PET-OMat-S (machine-learned potential) predicts that the Hf-Ti-Mo compound Hf4TiMo (Amm2, orthorhombic) has a heat of formation of 0.0 eV atom⁻¹. MACE-MPA-0 (machine-learned potential) predicts that Ni5CuSb2 (R3m) (R3m order with 75% unlike pairs) has a heat of formation of 0.0 eV atom⁻¹.